DFT results

Crystal; Case; Method; Remark; Result
clean (0001) surface of ruthenium; "reaction Ru(tmm)(CO)3 → Ru(tmm)(CO)2* + CO* (Ru(tmm)(CO)3 = tricarbonyl(trimethylenemethane)ruthenium) at a full inhibitor layer of benzotriazole (bound by benzotriazole → C6H5N3*; 1.9 per nm²), 1.57 nm² cell, gas at 10 Pa"; transition-state theory on optB88-vdW//r2SCAN+rVV10; "not checked against measurements; from a constrained structure, not a true saddle; the inhibitors move aside, over an unknown barrier; with estimated vibrations"; "log10 of the net rate per site in s⁻¹, ignoring competing reactions (150 °C) 4.2; log10 of the net rate per site in s⁻¹, ignoring competing reactions (250 °C) 4.2; log10 of the net rate per site in s⁻¹, ignoring competing reactions (350 °C) 4.1"
pristine copper (111) substrate; "surface Cu atom (bonded to 9 Cu, and to Ge of the adsorbate; level with the adsorbate-free surface's top heavy atom) beside intact adsorbed GeH2, coverage 1.14 per nm²"; r2SCAN+rVV10; at best metastable, as a reacted form is lower; "shortest bond length Cu-Cu 2.48 Å; longest bond length Cu-Cu 2.62 Å; bond length Cu-Ge (to the adsorbate) 2.41 Å"
amorphous In-Ga-O with In:Ga = 3:1; "O atom (bonded to 3 In; to 4 In without the defect; 1.84 Å from the defect) at interstitial H (charge +1; as a hydroxyl; nearest metals In at 2.6 Å, In at 2.7 Å, In at 2.8 Å, In at 2.9 Å and In at 3.0 Å)"; r²SCAN; "such values missed their lab check; a learned potential made the glass; includes a lasting rearrangement of the glass"; "quadrupole coupling C_Q of ¹⁷O 4.33 MHz; field-gradient asymmetry η 0.37"
baddeleyite-type hafnium(IV) oxide; H interstitial neighboring a F atom occupying an O lattice site, charge +1, spin 1/2, on the O site with 3 Hf at a mean 2.08 Å, about C1 symmetry; PBEsol on HSE06 geometries; this charge is never the stable one; "net spin on all the F atoms 0.00 electrons; net spin on all the H atoms 0.01 electrons; net spin on all the Hf atoms 0.62 electrons; net spin on all the O atoms 0.36 electrons"
amorphous SiO2 with 4.1 OH per nm²; reaction O-H* + SiMe2(NMe2)2 → O-SiMe2(NMe2)* + HNMe2 (first ligand exchange), 1.45 nm² cell; rev-vdW-DF2//r2SCAN+rVV10; "not checked against measurements; one patch of a glass that a learned potential made"; "adsorption energy before reaction (negative if bound) -1.23 eV; reaction energy (from the separated reactants to the separated products, at the best site found) -1.40 eV"
an O dangling bond (backed by one Si) near the interface of SiO2 on Si(001) (model 3); 5.4 Å into the amorphous SiO2 from interface 1, Fermi level at the VBM of Si, against H2 molecules; r²SCAN; "one site in one model; not checked against measurements"; formation energy from the H-passivated site (charge -1) 2.66 eV
gas-phase dissociative ionization e⁻ + MoEt → Mo + C2H5⁺ + 2 e⁻; -; PBE0-D3(BJ)//ωB97X-D3(BJ); not checked against measurements; thermochemical threshold energy at 0 K 9.99 eV
an O vacancy holding one H in amorphous InGaZnO4; charge -1, with H bonded to Ga at 1.66 Å, Ga at 1.83 Å, and 2.38 Å from the nearest O; r²SCAN; "a learned potential made the glass; this method's wavenumbers just missed their lab check"; "highest harmonic wavenumber of H 1598 cm-1; Bader charge of H -0.49 e"